Within DFT (r2SCAN), Cu4B9Se9 (space group P-1, #2) is found to have a bulk modulus B0 of 26 GPa.
La3Rh9SiB5 (space group P-6m2, #187) was studied in DFT (r2SCAN), where its bulk modulus B0 equals 202 GPa.